According to PBEsol on r²SCAN geometries, Ca replacing Ru at the I_1 fault, (0001) plane, in Ru (P6_3/mmc) (remark: not checked against measurements; the reference site may not be converged) has an E_seg at the site nearest the fault plane, negative for binding of -0.592 eV. At the RPBE on r²SCAN geometries level, glide on (111) with slip vector 1/6[11-2] in AuCu (P4/mmm) (remark: not checked against measurements; the energy rises all the way to the end) shows a γ_usf with in-plane atomic positions held fixed and relaxation along the plane normal of 175 mJ/m². According to LAK on r²SCAN geometries, a Ga atom (bonded to 4 O; to 5 O without the defect; 2.26 Å from the defect) at an O vacancy (charge 0; the missing O was bonded to 3 Ga; nearest metals Ga at 1.5 Å, Ga at 1.6 Å, Ga at 2.3 Å, In at 3.1 Å and Ga at 3.4 Å) in amorphous In-Ga oxide (In:Ga = 1:5) (remark: such values missed their lab check; a learned potential made the glass) has a ⁷¹Ga quadrupole coupling C_Q (eQV_zz/h) of 22.0 MHz. At the r²SCAN+rVV10 level, wurtzite GaN with Ca on 4.17% of the cation sites and Ta on 2.08% of the cation sites (stress-free, one quasi-random Ga45Ca2TaN48 cell, uniform polarization reversal through the layered hexagonal structure) (remark: this method missed its lab check; real films switch at far lower fields) shows an E_c,int from the path's maximum slope, forward direction of 37.5 MV/cm and a theoretical intrinsic coercivity from the steepest slope of the polarization-reversal path, backward of 37.4 MV/cm. At the r²SCAN+rVV10//rev-vdW-DF2 level, the reaction MoBr* + H* → Mo* + HBr* on Mo(111) (remark: this method puts whole depositions too far uphill) shows a reaction energy for separately adsorbed reactants and products of 2.81 eV. At the HSE06 hybrid DFT level, free-standing SnO monolayer with an Sn adatom (remark: such sites, shapes and spins missed their lab check) shows a spin magnetic moment per supercell, charge state +2 of 0.0 μ_B, a spin magnetic moment per supercell, charge state +1 of 1 μ_B, a spin magnetic moment per supercell, charge state 0 of 0.0 μ_B, a spin magnetic moment per supercell, charge state -1 of 1 μ_B and a spin magnetic moment per supercell, charge state -2 of 0.0 μ_B. At the r²SCAN ΔSCF on r²SCAN+rVV10 geometries level, a C atom (bonded to 3 H and C; one of 2 alike) of intact adsorbed tricarbonyl(2,3-dimethylbutadiene)ruthenium on hydroxylated (-111) face of monoclinic-phase HfO2 bearing 2.3 terminal and 2.3 bridging OH groups per square nanometer (areal coverage of 0.76 per square nanometer) (remark: its lab check passed, but had no case like this) shows a C 1s core ionization energy (relative to the vacuum level of the surface with no adsorbate, calibrated using one experimental peak) of 290.29 eV. At the r2SCAN meta-GGA level, monoclinic P21/c ZrO2 with 3.12% cation-site Ca doping and 1.56% of O sites vacant for charge compensation (+2% biaxial strain relative to the polar phase's (001) plane, lowest-energy orientation for this phase, one Zr31CaO63 SQS cell) (remark: not checked against measurements) shows a shortest cell edge in the pseudocubic setting of 5.177 Å, a middle pseudocubic lattice parameter of 5.177 Å and a largest pseudocubic lattice parameter of 5.394 Å. According to HSE06 on r²SCAN geometries, SiC (polytype 3C, space group F-43m, dopant N, C-site dopant occupancy 3.7%, concentration 1.8×10²¹ cm⁻³) (periodic dopants in charge state q = 0, undoped lattice parameters from r2SCAN, w/o SOC) (remark: not checked against measurements) has an electron–dopant coupling strength (RMS matrix element × cell volume, Δk = 0.96 Å⁻¹, 0.89 eV from the CB edge) of 31 eV Å³. At the ωB97X-D3(BJ) level, the transition state of the gas-phase ligand exchange Ru(C2H5)Cp(CO)2 + SiCl4 → RuCpCl(CO)2 + SiCl3CH2CH3 (S = 0 pathway) shows a bond-forming Si···C distance of 1.88 Å and a Mayer bond order of the forming Si-C bond of 1.03. According to r2SCAN meta-GGA, a Ga atom (bonded to 4 O; 3.80 Å from the defect) at interstitial H (charge -1; as a hydroxyl; nearest metals Ga at 2.6 Å, Zn at 2.6 Å, Zn at 2.8 Å, In at 2.9 Å and In at 3.1 Å) in InGaZnO4 (amorphous) (remark: such values missed their lab check; a learned potential made the glass; metals trap two of the electrons, and in HSE06 such forms are almost never as stable as charge +1) has a ⁷¹Ga quadrupole coupling C_Q (eQV_zz/h) of -17.1 MHz and a η_Q of 0.28. At the RPBE//r²SCAN+rVV10 level, the etch step (*Si)3SiCl + Cl(g) → (*Si)2SiCl2 + *Si• (Cl• breaking the Si-Si back bond) on Si(111), with one Cl on each top Si atom (1.15 nm² cell) (remark: r2SCAN+rVV10 missed its lab check on barriers; its electronic state is in doubt; semilocal DFT tends to lower or remove radicals' barriers; the etchant has already bound at the start; the saddle may be that of another motion) shows a ΔE‡ relative to the initial state of 0.13 eV and a largest cumulative energy rise between any state and a later one on the reaction pathway of 0.58 eV. According to r²SCAN+rVV10, Pca2_1 Hf0.5Zr0.5O2:Sn with 6.25% Sn on the cation sublattice and 3.12% uncompensated O vacancies on the O sublattice (stress-free, single Hf15Zr15Sn2O62 special quasirandom structure, collective polarization reversal through the Pbcm intermediate with oxygen crossing the cation planes) has an average relative displacement of anions and cations on polarization reversal of 0.678 Å and a mean effective charge of an anion over its switching displacement of -2.12 e. According to r²SCAN + Landauer transport, NiAl (CsCl prototype) with Al replaced by Co at the Σ5 [001](310) STGB (with 1.29 solute atoms per square nanometre) (remark: this method missed its lab check on pure metals' clean boundaries; the functionals differ widely on the added resistance; what a magnetic solute adds depends strongly on the functional; may not be converged) has a spin-up RA product of 1.11 fΩ m² and an AR_↓ of 1.17 fΩ m². According to PBE0-D3(BJ)/SMD//B3LYP-D4, the aqueous Al(OH)F(H2O)-OAl(OH)2(H2O) + HF2⁻ reaction (Al–O cleavage, Al2O3 cluster model) (3 additional explicit water molecules, 1 M etchant, pathway in which the metal first binds the incoming group) (remark: this method missed its lab check; includes the metal's uptake of water; the metal may hold too few waters; forms with a further bridge, which can be much lower, were left out) has a Gibbs free energy of the reactant complex relative to the separated reactants at 25 °C of -3.0 kJ/mol, a relative Gibbs energy of TS1 (Al-F bond forming and H transfer, 25 °C, separated reactants taken as zero) of 14.4 kJ/mol, a ΔG(INT1) at 25 °C relative to separated reactants (scissile bond intact, incoming non-water ligand coordinated to the metal) of -53.7 kJ/mol, a relative free energy of TS2 at 25 °C (Al-F bond formation, separated reactants taken as zero) of -22.3 kJ/mol, a Gibbs free energy of the second intermediate (bond intact, new non-water ligand on the metal) relative to the separated reactants at 25 °C of -78.3 kJ/mol and a relative Gibbs energy of TS3 (Al-O scission, 25 °C, separated reactants = 0) of -43.1 kJ/mol. At the HSE06 ΔSCF on r²SCAN+rVV10 geometries level, a C atom (bonded to H, N and C; C-N 1.35 Å, C-C 1.40 Å) of intact adsorbed pyrrole on clean α-Al2O3(0001) slab (areal coverage of 0.73 per square nanometer) shows a C 1s core ionization energy (relative to the vacuum level of the surface with no adsorbate, calibrated using one experimental peak) of 291.07 eV. According to one-shot HSE06 on r²SCAN+rVV10 orbitals and geometries, a free-standing (111) film of 5 cation layers cut from monoclinic (P21/c) Hf0.5Zr0.5O2 (Hf and Zr in alternate planes, with 1 × (3 O replaced by 2 N) on each face per 49 Å² cell) (remark: not checked against measurements; the k-mesh can miss a band edge) has an electron affinity from the bulk band edge for the surface with the higher vacuum level of 1.88 eV and an electron affinity from the bulk CBM at the surface with the lower vacuum level of 1.80 eV. According to r²SCAN+rVV10, the reaction PhPO3H2 → C6H6O3P* + H* (by O-H scission, opening one of the surface's Si-O bonds; PhPO3H2 = phenylphosphonic acid) on methylated a-SiO2 slab modeling SiOCH, bearing 2.8 Si-CH3 groups and 1.4 OH groups per nm² (1.45 nm² surface unit cell) (remark: one patch of a glass that a learned potential made; the slab may have a lower form) has a product-state length of the newly formed H–O bond of 1.00 Å and a product-state length of the newly formed O–Si bond of 1.68 Å. At the PBEsol on r²SCAN+rVV10 geometries level, Mg in place of Ga paired with O in place of N at the 180° domain wall on (10-10) in wurtzite GaN (the zigzag inversion boundary IDB*, charge 0, defect at (0.333, 0.667, 0) and (-0.333, 0.333, 0) of the non-polar parent's cell, one defect per 99 Å² of wall) (remark: not checked against measurements) shows a defect–domain-wall binding energy (positive = attractive) of 0.285 eV and a magnitude of the defect energy difference between the two domains of 0.000 eV. At the rev-vdW-DF2 level, the reaction Al(N(CH3)2)3F* → Al(N(CH3)2)3* + F* on Al-terminated Al3Ta(110) (remark: this method missed its lab check) shows a reaction barrier measured from the adsorbed reactant of 0.57 eV. According to optB88-vdW//rev-vdW-DF2, the bond scission of adsorbed CH3NH that gives CH3N* and H* on cobalt (0001) (remark: not checked against measurements) has a reaction energy for separately adsorbed reactants and products of -0.63 eV. At the ωB97M-V/SMD//B3LYP-D4 with 12 explicit outer waters level, the monocation [CoCl(OH)(H2O)4]⁺ in water solution (octahedral, spin multiplicity 1) (remark: a species may have a lower form) shows a total intrinsic atomic orbital (IAO) charge on the outer waters of 0.41 e. According to r²SCAN-D4/SMD//B3LYP-D4, the silicon nitride wet-etch step in which H2O cleaves the Si-N bond of the model cluster Si(NH2)2F-N(SiH3)2 in aqueous solution (+3 explicit H2O, pure H2O, associative) (remark: this method missed its lab check; the change with temperature is unreliable; probably overstates the barrier, as another protonated group would leave first; ωB97M-V's Si-N barriers are far below those from measured etch rates) has a log₁₀(k_TST/s⁻¹) per bond (pure H₂O, 80 °C) of 3.3 and a log₁₀(k_TST/s⁻¹) per bond (pure H₂O, 160 °C) of 3.8. According to rev-vdW-DF2, SiMe3(NMe2) adsorbed on bare θ-TaN(0001), ending in Ta (adsorbed without dissociation, 1.12/nm²) (remark: the same calculation in r2SCAN+rVV10 missed its lab check; the surface is metastable, as it has a lower form; at best metastable, as a reacted form is lower in r2SCAN+rVV10) has an adsorption energy, defined as E(adsorbate/surface) − E(surface) − E(free adsorbate) of -0.97 eV. According to HSE06 on r²SCAN geometries, an O atom (bonded to 2 In and 2 Zn; to 2 In and 1 Zn without the defect; 1.76 Å from the defect) at interstitial H (charge -1; as a hydroxyl; nearest metals Zn at 2.4 Å, In at 2.4 Å, In at 2.8 Å, Zn at 3.0 Å and In at 3.0 Å) in amorphous In-Zn mixed oxide with a molar In-to-Zn ratio of 1:2 (remark: such values missed their lab check; a learned potential made the glass; it may ionize in a larger cell; metals trap two of the electrons, and in HSE06 such forms are almost never as stable as charge +1; the sign means little, as η is near 1) has a ¹⁷O quadrupole coupling constant (C_Q) of 3.85 MHz. According to B2GP-PLYP-D3(BJ)//ωB97X-D3(BJ), gaseous GeMe3(SiMe3) (name: trimethyl(trimethylsilyl)germane) (remark: not checked against measurements) has an IE_v of 8.56 eV and an ionization energy (adiabatic) of 7.70 eV. According to DD-PBE0 on HSE06 geometries, a N_As-V_Ga pair in zincblende AsGa (F-43m) (spin-1/2 center with charge -2 and roughly C1 symmetry) has a net spin magnetization summed over all As sites of 0.83 electrons, a net spin magnetization summed over all Ga sites of 0.17 electrons and a net spin magnetization summed over all N sites of 0.00 electrons. At the ωB97M-V//r²SCAN+rVV10 level, the reaction [C6H6N]* + Ru(tmm)(CO)3 → [C6H6N]Ru(tmm)(CO)2* + CO (Ru(tmm)(CO)3 = tricarbonyl(trimethylenemethane)ruthenium) at a full inhibitor layer of aniline (bound by aniline + OH* → C6H6N* + H2O; 2.3 per nm²) on hydroxylated monoclinic ZrO2(-111), with 4.5 bridging OH per nm² (1.33 nm² cell) (remark: not checked against measurements; the separated products may be too high) shows an E(separated products) − E(separated reactants) of 0.54 eV. According to r2SCAN meta-GGA, an O atom (bonded to 3 In and 1 Zn; 2.92 Å from the defect) at an O vacancy holding two H (charge 0; as two H on metals; the missing O was bonded to 2 In and 1 Ga; nearest metals In at 1.8 Å, Ga at 2.1 Å, In at 2.4 Å, Ga at 3.1 Å and Zn at 3.4 Å) in amorphous indium gallium zinc oxide with an atomic ratio of In:Ga:Zn = 3:1:2 (remark: not checked against measurements; a learned potential made the glass; includes a lasting rearrangement of the glass; with the core hole its sign may differ) has an initial-state O 1s core-level binding energy shift relative to the O average in the defect-free film of 0.29 eV and an initial-state O 1s core-level shift (CLS) from the same atom's binding energy in the pristine structure of 0.20 eV. At the transition-state theory on r²SCAN+rVV10 level, tetrakis(dimethylamido)titanium adsorbed on a full inhibitor layer of acetic acid (bound by AcOH + NH2* → C2H3O2* + NH3; 4.3 per nm²), less one molecule per cell, on amorphous Si3N4 with 4.3 NH2 and 4.3 NH per 100 Å² of surface (surface cell area 1.16 nm², p = 10 Pa) (remark: not checked against measurements; one patch of a glass that a learned potential made; the slab has a lower form; with estimated vibrations) shows a log10 θ_eq of the intact molecule at 250 °C, neglecting reactions of -7.3. At the ωB97M-V//ωB97X-D3(BJ) level, the gas-phase dissociative ionization e⁻ + AcOMe → CH3CO + OCH3⁺ (rearranged) + 2 e⁻ (parent molecule: methyl acetate) shows an E_th (thermochemical, 0 K) of 11.38 eV. According to ωB97M(2)//PBE0-D3(BJ), the gas-phase reaction SiBr3N(CH3)2 → CH3NCH2 + SiHBr3 (remark: not checked against measurements) has a ΔH_rxn at 298 K of 167.9 kJ/mol.